Relaxed structures from a DFT study of NH3 on S's site in free-standing monolayer 2H-WS2

They can include metastable forms and reference structures, such as a clean host or a free molecule. Learned potentials proposed many of the starting structures, and made any amorphous part.

A slab (H3NS71W36, charge +1, net moment 1 μB), relaxed in HSE06:
111
Lattice="18.9535 0 0 -9.4768 16.4142 0 0 0 19" pbc="T T F"
S 12.632 1.831 7.239
S 15.788 1.848 7.199
S 3.155 12.76 7.241
S 6.323 12.76 7.24
S 1.572 15.502 7.241
S 4.738 15.502 7.228
S 7.916 15.484 7.199
S 0.042 1.848 7.317
S 6.302 1.826 7.281
S 9.47 1.825 7.254
S -1.577 4.559 7.255
S 4.728 4.553 7.293
S 7.891 4.56 7.265
S 11.053 4.562 7.252
S 14.214 4.566 7.253
S -3.159 7.291 7.264
S 0.003 7.267 7.287
S 3.153 7.279 7.281
S 6.315 7.289 7.265
S 9.476 7.295 7.257
S 12.636 7.297 7.257
S -4.741 10.029 7.263
S -1.583 10.021 7.264
S 1.574 10.018 7.261
S 4.737 10.024 7.254
S 7.899 10.027 7.252
S 11.058 10.03 7.258
S -6.321 12.768 7.265
S -3.169 12.768 7.264
S -0.008 12.761 7.253
S 9.482 12.762 7.254
S -7.897 15.504 7.255
S -4.761 15.518 7.287
S -1.593 15.504 7.261
S 3.1 1.861 7.365
S 1.582 4.489 7.365
W 6.314 -0.001 8.834
W 9.476 -0.001 8.809
W 12.637 0.002 8.791
W 15.816 0.012 8.766
W 7.901 2.736 8.823
W 11.058 2.736 8.807
W 14.219 2.733 8.801
W 17.345 2.706 8.753
W 6.321 5.473 8.834
W 9.478 5.472 8.816
W 12.633 5.47 8.813
W 15.789 5.466 8.82
W -1.583 8.2 8.828
W 1.577 8.204 8.834
W 4.741 8.209 8.823
W 7.898 8.208 8.816
W 11.055 8.206 8.816
W 14.213 8.204 8.821
W -3.162 10.941 8.82
W -0.002 10.94 8.816
W 3.158 10.942 8.809
W 6.319 10.944 8.807
W 9.475 10.941 8.813
W 12.632 10.943 8.821
W -4.747 13.678 8.828
W -1.583 13.677 8.816
W 1.579 13.678 8.801
W 4.742 13.678 8.791
W 7.897 13.683 8.801
W 11.048 13.676 8.821
W 9.437 16.404 8.753
W 3.141 0.008 8.861
W 4.752 2.743 8.865
W -0.001 5.451 8.861
W 3.172 5.479 8.866
W 1.54 2.713 9.009
S 15.825 1.803 10.345
S 4.755 15.512 10.334
S 7.894 15.539 10.345
S 3.235 1.806 10.444
S 6.347 1.817 10.398
S 9.488 1.82 10.371
S 12.642 1.816 10.358
S -1.594 4.508 10.367
S 14.207 4.55 10.369
S 1.602 4.634 10.445
S 4.763 4.573 10.417
S 7.909 4.56 10.383
S 11.058 4.555 10.371
S -3.165 7.288 10.383
S -0.01 7.3 10.398
S 3.168 7.323 10.398
S 6.325 7.305 10.383
S 9.478 7.296 10.375
S 12.632 7.291 10.375
S -4.741 10.029 10.379
S -1.581 10.032 10.379
S 1.58 10.04 10.378
S 4.741 10.042 10.371
S 7.894 10.034 10.371
S 11.051 10.029 10.376
S -6.327 12.764 10.383
S -3.159 12.764 10.379
S 0.004 12.769 10.368
S 3.164 12.775 10.357
S 6.315 12.775 10.358
S 9.464 12.764 10.37
S -7.949 15.516 10.367
S -4.739 15.491 10.397
S -1.571 15.498 10.378
S 1.589 15.502 10.357
N 0.52 2.125 11.08
H 0.406 1.128 11.248
H -0.389 2.55 11.253
H 1.148 2.474 11.801

A slab (H3NS71W36), relaxed in HSE06:
111
Lattice="18.9535 0 0 -9.4768 16.4142 0 0 0 19" pbc="T T F"
S 0.001 1.754 7.22
S 3.141 1.817 7.223
S 6.31 1.826 7.228
S 9.477 1.828 7.231
S 12.644 1.826 7.228
S 15.813 1.816 7.221
S -1.595 4.556 7.151
S 1.596 4.554 7.153
S 4.741 4.555 7.217
S 7.897 4.557 7.227
S 11.057 4.557 7.227
S 14.213 4.555 7.216
S -3.166 7.294 7.201
S 0 7.316 7.175
S 3.166 7.294 7.201
S 6.321 7.294 7.22
S 9.477 7.293 7.227
S 12.633 7.294 7.22
S -4.744 10.036 7.22
S -1.584 10.046 7.203
S 1.585 10.046 7.203
S 4.744 10.035 7.22
S 7.9 10.032 7.234
S 11.054 10.032 7.234
S -6.331 12.78 7.248
S -3.169 12.781 7.227
S 0 12.781 7.217
S 3.169 12.78 7.227
S 6.331 12.78 7.248
S -4.766 15.514 7.249
S -1.586 15.513 7.229
S 1.587 15.513 7.229
S 4.765 15.513 7.247
S 9.477 12.77 7.257
S -7.971 15.539 7.338
S 7.971 15.539 7.338
W -1.505 2.777 8.697
W 1.506 2.775 8.699
W 0 5.468 8.71
W -1.579 8.21 8.748
W 1.58 8.21 8.748
W 3.143 0.011 8.82
W 6.31 0.007 8.792
W 9.477 0.005 8.786
W 12.644 0.007 8.791
W 15.81 0.01 8.819
W 4.727 2.744 8.777
W 7.892 2.736 8.788
W 11.063 2.736 8.788
W 14.228 2.744 8.777
W -3.146 5.465 8.757
W 3.146 5.465 8.758
W 6.313 5.472 8.779
W 9.477 5.469 8.785
W 12.641 5.472 8.779
W -4.734 8.204 8.771
W 4.734 8.204 8.772
W 7.896 8.202 8.785
W 11.058 8.202 8.785
W -6.315 10.939 8.79
W -3.159 10.946 8.773
W 0 10.948 8.763
W 3.159 10.946 8.773
W 6.315 10.939 8.79
W 9.477 10.936 8.802
W -4.742 13.685 8.799
W -1.581 13.685 8.781
W 1.581 13.684 8.781
W 4.742 13.685 8.799
W 7.905 13.655 8.831
W 11.048 13.656 8.831
W 0 0.084 8.98
S 6.302 1.833 10.345
S 9.477 1.828 10.344
S 12.652 1.833 10.345
S 3.087 1.874 10.314
S 15.87 1.873 10.313
S -1.518 4.54 10.299
S 1.518 4.54 10.301
S 4.722 4.567 10.33
S 7.892 4.562 10.341
S 11.063 4.562 10.341
S 14.233 4.566 10.33
S -3.141 7.287 10.316
S 0 7.283 10.289
S 3.141 7.287 10.317
S 6.308 7.293 10.337
S 9.477 7.291 10.343
S 12.646 7.293 10.337
S -4.727 10.022 10.336
S -1.574 10.024 10.318
S 1.574 10.024 10.318
S 4.727 10.022 10.336
S 7.89 10.018 10.35
S 11.063 10.018 10.35
S -3.152 12.764 10.341
S 0 12.764 10.332
S 3.153 12.764 10.341
S -1.58 15.506 10.342
S 1.58 15.506 10.342
S -6.301 12.747 10.363
S 6.301 12.747 10.363
S 9.477 12.736 10.385
S -7.845 15.449 10.404
S 7.845 15.449 10.403
S -4.734 15.512 10.361
S 4.734 15.511 10.36
N 0.004 1.151 11.102
H 0.833 1.726 11.228
H -0.789 1.777 11.212
H -0.024 0.458 11.849

A slab (H3NS71W36), relaxed in HSE06:
111
Lattice="18.9535 0 0 -9.4768 16.4142 0 0 0 19" pbc="T T F"
S 3.269 1.771 7.447
S 6.368 1.808 7.493
S 9.494 1.815 7.515
S 12.632 1.817 7.545
S 1.557 4.609 7.496
S 4.758 4.584 7.494
S 7.921 4.575 7.509
S 11.072 4.575 7.54
S 3.155 7.314 7.535
S 6.331 7.324 7.529
S 9.492 7.323 7.549
S -4.735 15.473 7.547
S -1.571 15.477 7.53
S 1.583 15.484 7.541
S 15.792 1.821 7.624
S -1.596 4.499 7.647
S 14.227 4.573 7.584
S -3.158 7.279 7.607
S -0.019 7.264 7.597
S 12.644 7.313 7.578
S -4.746 10.036 7.596
S -1.588 10.008 7.588
S 1.569 10.017 7.565
S 4.741 10.042 7.555
S 7.911 10.061 7.571
S 11.059 10.059 7.59
S -3.168 12.748 7.575
S -0.005 12.744 7.559
S -6.347 12.792 7.609
S 3.159 12.757 7.561
S 6.326 12.781 7.586
S 9.485 12.804 7.62
S 4.743 15.496 7.576
S -0.039 1.816 7.683
S 7.921 15.535 7.673
S -7.976 15.553 7.664
W 1.751 2.728 8.97
W 4.796 2.737 9.035
W 3.201 0.026 9.103
W 7.918 2.739 9.062
W 11.047 2.738 9.088
W 14.169 2.74 9.13
W 3.169 5.474 9.065
W 6.335 5.482 9.063
W 9.482 5.482 9.089
W 12.63 5.48 9.125
W 1.582 8.192 9.122
W 4.741 8.207 9.097
W 7.902 8.219 9.107
W 11.057 8.22 9.131
W -3.158 10.938 9.146
W -0.003 10.93 9.13
W 3.154 10.933 9.118
W 6.314 10.943 9.128
W -4.734 13.68 9.137
W -1.578 13.671 9.113
W 1.573 13.667 9.111
W 4.723 13.67 9.133
W -3.14 16.41 9.079
W 0 16.408 9.085
W 3.141 16.406 9.111
W 0.001 5.433 9.154
W 15.791 5.46 9.176
W -4.741 8.209 9.152
W -1.58 8.194 9.157
W -6.321 10.958 9.157
W 9.478 10.959 9.153
W -7.902 13.716 9.192
W 7.883 13.674 9.177
W 6.275 16.404 9.176
W 18.895 0.062 9.301
W 17.314 2.694 9.257
H 1.024 1.746 10.078
S 6.347 1.834 10.619
S 9.468 1.824 10.637
S 3.249 1.855 10.615
S 1.627 4.482 10.622
S 4.763 4.558 10.605
S 7.898 4.56 10.628
S 6.322 7.285 10.646
S 12.582 1.818 10.667
S 15.64 1.821 10.728
S 11.037 4.557 10.657
S 14.179 4.56 10.703
S -3.164 7.296 10.72
S 0.019 7.273 10.698
S 3.174 7.269 10.655
S 9.469 7.292 10.666
S 12.622 7.296 10.695
S -4.739 10.036 10.709
S -1.573 10.027 10.704
S 1.583 10.015 10.681
S 4.732 10.014 10.672
S 7.889 10.025 10.687
S 11.053 10.033 10.705
S 6.286 12.745 10.704
S -6.305 12.785 10.719
S -3.147 12.773 10.691
S -0.002 12.763 10.676
S 3.14 12.752 10.679
S 9.474 12.77 10.733
S -4.707 15.525 10.665
S -1.574 15.509 10.651
S 1.558 15.497 10.661
S 4.682 15.483 10.702
S -7.862 15.57 10.746
N -0.616 1.592 10.826
S -1.576 4.553 10.75
S 7.822 15.445 10.759
H 0.114 2.1 11.304
H 17.712 1.26 11.553

A slab (H3NS71W36, charge -1, net moment 1 μB), relaxed in r2SCAN+rVV10:
111
Lattice="19.0199 0 0 -9.5099 16.4717 0 0 0 19" pbc="T T F"
S 0.001 1.796 7.147
S -1.597 4.584 7.12
S 1.598 4.585 7.119
S 3.2 1.807 7.151
S 6.347 1.826 7.193
S 9.51 1.828 7.2
S 12.673 1.825 7.193
S 15.821 1.807 7.152
S 4.764 4.576 7.183
S 7.929 4.576 7.2
S 11.093 4.576 7.2
S 14.257 4.576 7.183
S -3.176 7.324 7.183
S 0.001 7.326 7.168
S 3.177 7.324 7.183
S 6.345 7.327 7.204
S 9.511 7.326 7.212
S 12.676 7.327 7.204
S -4.761 10.073 7.21
S -1.588 10.072 7.194
S 1.589 10.072 7.194
S 4.763 10.073 7.21
S 7.929 10.075 7.226
S 11.092 10.075 7.226
S -6.356 12.829 7.231
S -3.177 12.814 7.211
S 0.001 12.813 7.201
S 3.179 12.814 7.211
S 6.358 12.829 7.231
S 9.51 12.82 7.247
S -4.772 15.552 7.212
S -1.587 15.554 7.201
S 1.588 15.554 7.201
S 4.773 15.553 7.213
S -8.019 15.609 7.324
S 8.02 15.609 7.324
W 1.586 2.729 8.633
W 17.435 2.729 8.633
W 4.754 2.746 8.74
W 14.267 2.746 8.74
W -3.16 5.48 8.728
W 0.001 5.465 8.696
W 3.161 5.48 8.728
W -1.583 8.229 8.742
W 1.584 8.229 8.742
W 3.172 0.019 8.777
W 6.338 -0.001 8.762
W 9.511 -0.001 8.762
W 12.683 -0.001 8.763
W 15.849 0.019 8.777
W 7.925 2.743 8.761
W 11.096 2.743 8.761
W 6.339 5.489 8.757
W 9.511 5.49 8.766
W 12.683 5.489 8.757
W -4.749 8.232 8.762
W 4.75 8.232 8.762
W 7.924 8.235 8.776
W 11.097 8.235 8.776
W -6.336 10.985 8.784
W -3.168 10.979 8.767
W 0.001 10.978 8.758
W 3.169 10.979 8.767
W 6.337 10.986 8.784
W 9.511 10.983 8.797
W -4.756 13.731 8.782
W -1.584 13.726 8.766
W 1.585 13.726 8.766
W 4.757 13.731 8.782
W 7.935 13.711 8.819
W 11.087 13.711 8.818
W 0.001 0.201 8.963
S 6.329 1.835 10.318
S 9.511 1.829 10.323
S 12.692 1.835 10.318
S 3.123 1.86 10.293
S 15.897 1.86 10.293
S -1.543 4.502 10.258
S 1.544 4.503 10.257
S 4.739 4.574 10.303
S 7.92 4.573 10.323
S 11.101 4.573 10.323
S 14.282 4.574 10.303
S -3.153 7.297 10.307
S 0.001 7.283 10.282
S 3.154 7.297 10.307
S 6.331 7.313 10.326
S 9.511 7.315 10.334
S 12.69 7.313 10.326
S -4.744 10.056 10.332
S -1.579 10.05 10.317
S 1.58 10.05 10.317
S 4.745 10.056 10.332
S 7.918 10.058 10.347
S 11.103 10.058 10.347
S -3.162 12.808 10.333
S 0.001 12.806 10.325
S 3.163 12.808 10.333
S -4.751 15.569 10.335
S -1.585 15.558 10.325
S 1.586 15.558 10.325
S 4.752 15.569 10.336
S -6.323 12.806 10.359
S 6.325 12.806 10.36
S 9.511 12.799 10.379
S -7.887 15.549 10.38
S 7.889 15.55 10.381
N -0.001 1.255 11.143
H 0.801 1.872 11.249
H -0.833 1.828 11.266
H 0.024 0.552 11.881

A slab (H3NS71W36, charge -1, net moment 1 μB), relaxed in HSE06:
111
Lattice="18.9535 0 0 -9.4768 16.4142 0 0 0 19" pbc="T T F"
S -1.591 4.572 7.128
S 1.591 4.571 7.128
S 0 1.782 7.171
S 3.188 1.8 7.162
S 6.325 1.821 7.197
S 9.477 1.824 7.203
S 12.629 1.821 7.197
S 15.765 1.8 7.161
S 4.747 4.562 7.187
S 7.9 4.561 7.203
S 11.053 4.561 7.203
S 14.207 4.562 7.188
S -3.165 7.301 7.186
S 0 7.304 7.172
S 3.165 7.3 7.186
S 6.322 7.303 7.206
S 9.477 7.302 7.214
S 12.631 7.303 7.206
S -4.746 10.04 7.212
S -1.583 10.039 7.197
S 1.583 10.039 7.197
S 4.745 10.039 7.212
S 7.901 10.042 7.228
S 11.053 10.042 7.228
S -6.336 12.786 7.237
S -3.168 12.772 7.214
S 0 12.771 7.204
S 3.168 12.772 7.214
S 6.336 12.786 7.236
S -4.756 15.501 7.219
S -1.582 15.502 7.205
S 1.582 15.502 7.205
S 4.756 15.501 7.219
S 9.477 12.777 7.251
S -7.992 15.557 7.333
S 7.993 15.557 7.332
W 1.582 2.726 8.64
W 17.371 2.726 8.64
W 4.739 2.739 8.741
W 14.215 2.739 8.741
W -3.151 5.465 8.728
W 0 5.452 8.699
W 3.151 5.465 8.729
W -1.579 8.204 8.741
W 1.579 8.204 8.741
W 3.161 0.019 8.782
W 6.316 0.001 8.763
W 9.477 0.001 8.761
W 12.637 0.001 8.763
W 15.792 0.019 8.781
W 7.897 2.736 8.76
W 11.057 2.736 8.76
W 6.317 5.473 8.755
W 9.477 5.472 8.764
W 12.637 5.473 8.755
W -4.734 8.206 8.76
W 4.734 8.206 8.76
W 7.896 8.208 8.773
W 11.058 8.208 8.773
W -6.315 10.948 8.783
W -3.158 10.943 8.765
W 0 10.942 8.756
W 3.158 10.943 8.765
W 6.315 10.947 8.783
W 9.477 10.945 8.796
W -4.74 13.684 8.782
W -1.579 13.68 8.765
W 1.579 13.68 8.764
W 4.74 13.684 8.782
W 7.908 13.664 8.82
W 11.046 13.664 8.821
W 0 0.179 8.972
S 6.309 1.831 10.314
S 9.477 1.825 10.318
S 12.645 1.83 10.314
S 3.118 1.858 10.292
S 15.837 1.858 10.292
S -1.541 4.497 10.257
S 1.541 4.497 10.257
S 4.724 4.561 10.298
S 7.893 4.559 10.317
S 11.061 4.559 10.317
S 14.23 4.561 10.298
S -3.143 7.276 10.302
S 0 7.264 10.278
S 3.143 7.276 10.302
S 6.309 7.29 10.32
S 9.477 7.291 10.327
S 12.645 7.29 10.32
S -4.728 10.023 10.326
S -1.574 10.018 10.311
S 1.574 10.018 10.311
S 4.728 10.023 10.326
S 7.89 10.023 10.341
S 11.064 10.023 10.341
S -3.151 12.765 10.327
S 0 12.763 10.319
S 3.151 12.765 10.327
S -4.731 15.515 10.332
S -1.579 15.506 10.32
S 1.579 15.505 10.32
S 4.732 15.515 10.332
S -6.301 12.76 10.354
S 6.301 12.76 10.354
S 9.477 12.751 10.375
S -7.852 15.489 10.382
S 7.852 15.489 10.381
N 0.004 1.227 11.132
H -0.788 1.856 11.223
H 0.841 1.789 11.251
H -0.037 0.531 11.872

A slab (H3NS71W36, charge -2), relaxed in r2SCAN+rVV10:
111
Lattice="19.0199 0 0 -9.5099 16.4717 0 0 0 19" pbc="T T F"
S 0.001 1.822 7.121
S 3.235 1.809 7.134
S 15.786 1.809 7.133
S -1.602 4.578 7.132
S 1.604 4.578 7.131
S 6.359 1.825 7.203
S 9.511 1.828 7.215
S 12.663 1.826 7.203
S 4.771 4.583 7.193
S 7.932 4.58 7.217
S 11.09 4.58 7.217
S 14.25 4.582 7.193
S -3.177 7.326 7.197
S 0.001 7.314 7.186
S 3.178 7.325 7.196
S 6.347 7.333 7.224
S 9.511 7.335 7.234
S 12.675 7.333 7.225
S -4.762 10.075 7.231
S -1.587 10.066 7.213
S 1.587 10.066 7.212
S 4.762 10.074 7.23
S 7.93 10.085 7.249
S 11.092 10.085 7.25
S -6.353 12.834 7.244
S -3.174 12.809 7.227
S 0 12.806 7.218
S 3.174 12.808 7.225
S 6.354 12.833 7.241
S -4.766 15.547 7.218
S -1.584 15.549 7.213
S 1.584 15.549 7.212
S 4.764 15.547 7.215
S 9.512 12.833 7.27
S -8.032 15.624 7.348
S 8.034 15.623 7.347
W 1.631 2.681 8.622
W 17.39 2.679 8.621
W 4.765 2.746 8.746
W 14.259 2.744 8.747
W 0.002 5.446 8.705
W -3.164 5.48 8.734
W 3.165 5.48 8.734
W 3.188 0.042 8.773
W 15.83 0.041 8.77
W 7.928 2.744 8.775
W 11.094 2.744 8.776
W 6.342 5.493 8.772
W 9.511 5.494 8.785
W 12.68 5.492 8.773
W -4.746 8.232 8.781
W -1.582 8.222 8.759
W 1.584 8.223 8.759
W 4.748 8.232 8.78
W 7.924 8.243 8.797
W 11.098 8.242 8.798
W -6.333 10.995 8.806
W -3.164 10.976 8.786
W 0 10.972 8.776
W 3.165 10.976 8.785
W 6.333 10.995 8.804
W 9.511 10.996 8.819
W -7.921 13.72 8.831
W -4.752 13.728 8.796
W -1.582 13.722 8.781
W 1.583 13.722 8.78
W 4.753 13.728 8.793
W 7.922 13.718 8.829
W -3.168 16.468 8.772
W 0 16.468 8.775
W 3.168 16.467 8.771
W 0 0.322 8.994
S -1.554 4.469 10.248
S 1.556 4.465 10.249
S 6.334 1.832 10.329
S 9.511 1.827 10.337
S 12.689 1.831 10.329
S 3.142 1.856 10.311
S 15.887 1.852 10.312
S 4.74 4.574 10.311
S 7.921 4.574 10.339
S 11.101 4.573 10.34
S 14.282 4.572 10.312
S -3.15 7.29 10.324
S 0.001 7.263 10.295
S 3.151 7.29 10.324
S 6.33 7.316 10.344
S 12.691 7.315 10.345
S -1.577 10.043 10.337
S 1.579 10.043 10.336
S -3.16 12.807 10.35
S 0.001 12.802 10.341
S 3.161 12.807 10.348
S -4.754 15.575 10.341
S -1.585 15.557 10.338
S 1.586 15.556 10.337
S 4.753 15.574 10.339
S 9.511 7.32 10.354
S -4.743 10.058 10.351
S 4.744 10.058 10.35
S 7.917 10.068 10.367
S 11.103 10.068 10.368
S -6.32 12.817 10.381
S 6.321 12.817 10.378
S 9.51 12.824 10.389
S -7.9 15.585 10.388
S 7.896 15.586 10.381
N 0.031 1.344 11.193
H -0.564 2.167 11.219
H 0.973 1.63 11.444
H -0.304 0.671 11.879

A slab (H3NS71W36, charge -2), relaxed in r2SCAN+rVV10:
111
Lattice="19.0199 0 0 -9.5099 16.4717 0 0 0 19" pbc="T T F"
S 0 1.821 7.127
S 3.234 1.808 7.142
S 15.785 1.808 7.14
S -1.603 4.578 7.138
S 1.603 4.576 7.138
S 6.358 1.824 7.21
S 9.51 1.827 7.222
S 12.662 1.824 7.21
S 4.77 4.581 7.2
S 7.931 4.579 7.224
S 11.089 4.579 7.224
S 14.249 4.581 7.2
S -3.178 7.324 7.203
S 0 7.313 7.192
S 3.176 7.324 7.203
S 6.346 7.332 7.23
S 9.51 7.333 7.241
S 12.673 7.332 7.231
S -4.763 10.073 7.238
S -1.588 10.065 7.219
S 1.586 10.065 7.219
S 4.761 10.073 7.236
S -3.175 12.808 7.234
S -0.001 12.805 7.225
S 3.173 12.807 7.232
S 6.352 12.831 7.247
S -4.767 15.546 7.226
S -1.586 15.547 7.221
S 1.583 15.547 7.22
S 4.763 15.546 7.222
S 7.928 10.083 7.255
S 11.091 10.083 7.256
S -6.354 12.832 7.251
S 9.51 12.831 7.276
S -8.033 15.622 7.355
S 8.032 15.621 7.353
W 1.629 2.679 8.629
W 17.389 2.678 8.627
W 0.001 5.445 8.712
W 3.163 5.479 8.741
W 15.854 5.479 8.741
W 3.186 0.041 8.78
W 15.829 0.04 8.777
W 4.763 2.744 8.754
W 7.926 2.743 8.783
W 11.093 2.743 8.783
W 14.258 2.742 8.754
W 6.341 5.491 8.779
W 9.51 5.492 8.792
W 12.679 5.491 8.78
W -4.748 8.231 8.787
W -1.584 8.221 8.766
W 1.582 8.221 8.765
W 4.746 8.231 8.787
W 7.922 8.241 8.804
W 11.096 8.241 8.804
W -6.334 10.994 8.812
W -3.166 10.975 8.793
W -0.001 10.971 8.783
W 3.164 10.975 8.791
W 6.332 10.993 8.81
W 9.509 10.994 8.825
W -4.754 13.727 8.803
W -1.584 13.721 8.788
W 1.581 13.721 8.787
W 4.752 13.727 8.8
W 7.921 13.716 8.835
W 11.097 13.718 8.838
W -3.169 16.467 8.779
W -0.001 16.466 8.782
W 3.167 16.466 8.778
W -0.001 0.322 9
S 6.332 1.831 10.336
S 9.51 1.826 10.344
S 12.689 1.829 10.336
S 3.14 1.855 10.319
S 15.887 1.851 10.319
S -1.556 4.468 10.254
S 1.554 4.464 10.255
S 4.739 4.573 10.318
S 7.92 4.573 10.347
S 11.099 4.572 10.347
S 14.281 4.571 10.318
S -3.151 7.289 10.33
S 0 7.262 10.301
S 3.15 7.289 10.33
S -1.578 10.042 10.343
S 1.577 10.042 10.343
S -0.001 12.801 10.348
S -4.755 15.574 10.348
S -1.586 15.555 10.345
S 1.585 15.555 10.345
S 4.753 15.573 10.346
S 6.329 7.315 10.351
S 9.509 7.319 10.361
S 12.69 7.314 10.352
S -4.744 10.056 10.358
S 4.742 10.056 10.357
S 7.916 10.067 10.373
S 11.102 10.067 10.374
S -6.322 12.816 10.388
S -3.161 12.806 10.357
S 3.16 12.806 10.355
S 6.319 12.816 10.385
S 9.508 12.823 10.395
S -7.903 15.583 10.395
S 7.895 15.584 10.387
N 0.033 1.349 11.196
H -0.501 2.214 11.203
H 0.985 1.565 11.479
H -0.373 0.706 11.873

A slab (H3NS71W36, charge -2, net moment 2 μB), relaxed in r2SCAN+rVV10:
111
Lattice="19.0199 0 0 -9.5099 16.4717 0 0 0 19" pbc="T T F"
S 0.002 1.804 7.142
S -1.595 4.588 7.124
S 1.599 4.588 7.124
S 3.202 1.812 7.156
S 6.348 1.83 7.203
S 9.512 1.832 7.212
S 12.676 1.83 7.203
S 15.822 1.812 7.156
S 4.765 4.579 7.193
S 7.931 4.58 7.212
S 11.093 4.58 7.212
S 14.259 4.579 7.193
S -3.175 7.328 7.192
S 0.002 7.329 7.177
S 3.179 7.327 7.191
S 6.346 7.33 7.215
S 9.512 7.33 7.224
S 12.678 7.33 7.215
S -4.76 10.075 7.223
S -1.586 10.075 7.205
S 1.59 10.075 7.205
S 4.764 10.075 7.222
S 7.931 10.079 7.239
S 11.093 10.079 7.239
S -6.355 12.833 7.242
S -3.177 12.818 7.223
S 0.002 12.816 7.213
S 3.181 12.818 7.223
S 6.359 12.833 7.241
S -4.771 15.554 7.223
S -1.586 15.558 7.214
S 1.59 15.558 7.214
S 4.775 15.555 7.223
S 9.512 12.822 7.258
S -8.019 15.613 7.334
S 8.023 15.613 7.333
W 1.586 2.729 8.635
W 17.438 2.73 8.634
W 4.753 2.748 8.746
W 14.272 2.747 8.747
W -3.156 5.484 8.733
W 0.002 5.465 8.699
W 3.16 5.484 8.733
W -1.583 8.23 8.749
W 1.588 8.23 8.749
W 3.172 0.028 8.783
W 6.337 0.005 8.771
W 9.512 0.003 8.771
W 12.687 0.005 8.771
W 15.851 0.028 8.782
W 7.925 2.747 8.77
W 11.1 2.747 8.77
W 6.34 5.493 8.765
W 9.512 5.494 8.776
W 12.684 5.493 8.765
W -4.747 8.233 8.77
W 4.751 8.233 8.77
W 7.925 8.237 8.786
W 11.099 8.237 8.786
W -6.334 10.991 8.794
W -3.166 10.983 8.776
W 0.002 10.982 8.767
W 3.17 10.983 8.776
W 6.338 10.991 8.794
W 9.512 10.988 8.807
W -4.757 13.732 8.791
W -1.583 13.728 8.775
W 1.587 13.728 8.775
W 4.76 13.732 8.791
W 7.936 13.713 8.826
W 11.087 13.714 8.827
W 0.002 0.22 8.963
S 6.328 1.839 10.324
S 9.512 1.833 10.33
S 12.696 1.839 10.324
S 3.123 1.866 10.297
S 15.903 1.865 10.297
S -1.54 4.504 10.259
S 1.544 4.503 10.26
S 4.738 4.576 10.306
S 7.922 4.577 10.33
S 11.102 4.577 10.33
S 14.286 4.576 10.307
S -3.151 7.299 10.313
S 0.002 7.283 10.285
S 3.155 7.298 10.313
S 6.331 7.316 10.333
S 9.512 7.318 10.342
S 12.693 7.316 10.333
S -4.742 10.058 10.338
S -1.577 10.052 10.323
S 1.581 10.052 10.323
S 4.746 10.058 10.338
S -3.162 12.812 10.339
S 0.002 12.808 10.331
S 3.166 12.812 10.339
S -4.753 15.573 10.34
S -1.584 15.563 10.331
S 1.588 15.563 10.331
S 4.757 15.573 10.34
S 7.92 10.062 10.354
S 11.104 10.062 10.354
S -6.323 12.812 10.367
S 6.327 12.811 10.366
S 9.512 12.804 10.385
S -7.892 15.559 10.383
S 7.895 15.558 10.382
N 0.006 1.275 11.146
H -0.786 1.906 11.244
H 0.851 1.829 11.271
H -0.039 0.565 11.876

A slab (H3NS71W36), relaxed in r2SCAN+rVV10:
111
Lattice="19.0199 0 0 -9.5099 16.4717 0 0 0 19" pbc="T T F"
S -0.001 1.829 6.518
S 3.18 1.833 6.624
S 15.839 1.833 6.625
S -1.594 4.581 6.625
S 1.593 4.581 6.624
S -7.924 15.544 6.624
S 7.922 15.544 6.624
S 6.341 1.832 6.668
S 9.51 1.832 6.679
S 12.678 1.832 6.668
S 4.76 4.577 6.664
S 7.926 4.576 6.681
S 11.093 4.576 6.682
S 14.259 4.577 6.665
S -3.174 7.319 6.668
S -0.001 7.329 6.653
S 3.173 7.319 6.668
S 6.342 7.32 6.681
S 9.509 7.319 6.686
S 12.677 7.32 6.682
S -4.758 10.063 6.679
S -1.587 10.066 6.673
S 1.586 10.066 6.673
S 4.757 10.063 6.679
S 7.925 10.063 6.681
S 11.094 10.063 6.682
S -6.343 12.807 6.668
S -3.17 12.808 6.672
S -0.001 12.81 6.674
S 3.169 12.808 6.673
S 6.341 12.807 6.668
S 9.509 12.804 6.664
S -4.747 15.55 6.652
S -1.583 15.556 6.672
S 1.582 15.556 6.673
S 4.746 15.55 6.653
W -0.001 0.046 8.144
W -1.544 2.72 8.144
W 1.543 2.72 8.143
W 3.16 0.004 8.191
W 6.334 0 8.227
W 9.509 0 8.238
W 12.685 0 8.228
W 15.858 0.004 8.192
W 4.739 2.742 8.217
W 7.92 2.743 8.24
W 11.099 2.743 8.24
W 14.28 2.742 8.218
W -3.161 5.476 8.218
W 0 5.479 8.192
W 3.16 5.476 8.217
W 6.336 5.487 8.24
W 9.509 5.488 8.247
W 12.683 5.487 8.24
W -4.753 8.231 8.24
W -1.584 8.229 8.228
W 1.583 8.229 8.227
W 4.752 8.231 8.24
W 7.924 8.235 8.247
W 11.095 8.235 8.247
W -6.342 10.984 8.24
W -3.171 10.979 8.238
W -0.001 10.978 8.236
W 3.17 10.979 8.238
W 6.341 10.984 8.24
W 9.509 10.984 8.24
W -7.932 13.739 8.217
W -4.76 13.729 8.227
W -1.587 13.726 8.236
W 1.586 13.726 8.236
W 4.759 13.729 8.227
W 7.931 13.739 8.217
N 0 1.829 9.239
S 3.105 1.83 9.749
S 1.553 4.518 9.75
S -7.959 15.611 9.75
S 7.958 15.61 9.75
S 6.318 1.829 9.791
S 9.509 1.828 9.802
S 12.7 1.829 9.791
S 15.914 1.83 9.75
S -1.554 4.518 9.75
S 4.736 4.564 9.788
S 7.918 4.571 9.806
S 11.1 4.571 9.806
S 14.282 4.564 9.789
S -3.16 7.301 9.791
S 0 7.295 9.778
S 3.159 7.301 9.791
S 6.333 7.316 9.806
S 9.509 7.319 9.81
S 12.685 7.316 9.806
S -4.755 10.065 9.802
S -1.585 10.057 9.796
S 1.583 10.057 9.796
S 4.754 10.065 9.802
S 7.924 10.071 9.806
S 11.094 10.072 9.806
S -6.351 12.828 9.791
S -3.177 12.815 9.796
S -0.001 12.81 9.798
S 3.176 12.814 9.796
S 6.35 12.828 9.791
S 9.509 12.831 9.788
S -4.777 15.568 9.778
S -1.593 15.558 9.796
S 1.591 15.558 9.796
S 4.776 15.567 9.778
H -0.001 1.828 10.253
H -0.731 1.904 12.341
H -0.033 1.688 12.482
